[r²SCAN] monoclinic NbTa8V5 [Pm, monoclinic], -1% axial strain in the [100] direction: volume = 16.4 Å³ per atom
[HSEsol] rhombohedral Hg2Mg3SSe4 [R3m, rhombohedral]: computed band gap = 0.93 eV
[GGA-PBEsol] Mn6InGa3Al2 [Cm]: formation energy = -0.09 eV per atom
[r2SCAN+rVV10] monoclinic Cl2O2Pb2Zn [C2/m, monoclinic], at the lattice parameters of Sn2ZnO2Cl2: electron effective mass = 0.43 electron masses
[GGA-PBEsol] tetragonal Ba2Co3O2Sb2 [I4/mmm, tetragonal] (remark: doubtful): largest spin moment on one atom = 1.711 μB
[WC] cubic CoCu3 [Pm-3m, cubic], up-up-down-down antiferromagnetic order: magnetic moment = 0.00 μB per atom
[GLLB-SC] indium vanadate-V, biaxial ε_∥ = +1.6%, (001) plane: computed smallest direct gap = 3.061 eV
[r2SCAN+SOC] orthorhombic AgCu6Ni [Pmm2, orthorhombic]: density of states within about 0.2 eV of the Fermi level = 0.382 states/eV per atom
[GGA-PBEsol] hexagonal Ge2Ni3Ti [P6_3/mmc, hexagonal]: formation energy = -0.51 eV per atom
[GGA-PBEsol] NaScAg2Cl6 [R3], at 6 GPa (remark: doubtful): hole mass (harmonic mean over directions) = 2.489 m_e
[HSE06] tetragonal MnNb5 [P4/mmm, tetragonal], +2% axial strain in the [100] direction: density of states within about 0.2 eV of the Fermi level = 0.786 states/eV per atom
[r2SCAN+rVV10] tetragonal GaNi6Zr [P4/mmm, tetragonal]: formation energy = -0.33 eV per atom